Simulation summary

Task: estimate the LDA on r2SCAN+rVV10 geometries result for a shorted capacitor of wurtzite Zn0.67Mg0.33O (0001) between Ir(111) electrodes (8 cation planes thick, ordered alloy with zigzag chains of the rarer cation, fcc Ir strained to fit the film, abrupt single-domain model) (remark: the same calculation in HSE06 missed its lab check; a band edge is near the Fermi level in r2SCAN+rVV10, so carriers may spill into the film).
Answer: electron injection barrier at the electrode from which the polarization points away -0.22 eV, electron barrier Φe at the interface with positive bound polarization charge 0.63 eV, EF − EV at the interface that the polarisation points away from 1.87 eV and Schottky barrier for holes ΦBp (P toward the contact) 1.02 eV

Q: What does r2SCAN+rVV10 give for a shorted capacitor of wurtzite AlN (0001) between TiN(110) electrodes (8 cation planes thick, rock-salt TiN strained to fit the film, abrupt single-domain model) (remark: the same calculation in HSE06 missed its lab check; the electrode is strained by up to 6.0%)?
A: The electron injection barrier at the electrode from which the polarization points away is 3.54 eV, the electron barrier Φe at the interface with positive bound polarization charge is 2.08 eV, the EF − EV at the interface that the polarisation points away from is 1.34 eV and the Schottky barrier for holes ΦBp (P toward the contact) is 2.80 eV.

Task: estimate the LDA on r2SCAN+rVV10 geometries result for the Al(111)/wz-Ga₀.₆₇Sc₀.₃₃N(0001)/Al(111) heterostructure under short-circuit conditions (8 cation planes thick, ordered alloy with zigzag chains of the rarer cation, fcc Al strained to fit the film, single domain) (remark: the same calculation in HSE06 missed its lab check; an electrode reconstructed; an interface reacted).
Answer: electron injection barrier at the electrode from which the polarization points away 1.01 eV, electron barrier Φe at the interface with positive bound polarization charge 1.22 eV, EF − EV at the interface that the polarisation points away from 2.08 eV and Schottky barrier for holes ΦBp (P toward the contact) 1.87 eV

Task: estimate the TASK on r2SCAN+rVV10 geometries result for a shorted capacitor of tetragonal (P4mm) PbZr0.5Ti0.5O3 (001) between IrO2-ended SrIrO3(001) electrodes (17 cation planes thick, ending in PbO, ordered alloy, cubic perovskite SrIrO3 strained to fit the film, abrupt single-domain model) (remark: the same calculation in HSE06 missed its lab check; sensitive to spin).
Answer: electron injection barrier at the electrode from which the polarization points away 2.42 eV, electron barrier Φe at the interface with positive bound polarization charge 1.04 eV, EF − EV at the interface that the polarisation points away from 1.00 eV and Schottky barrier for holes ΦBp (P toward the contact) 2.38 eV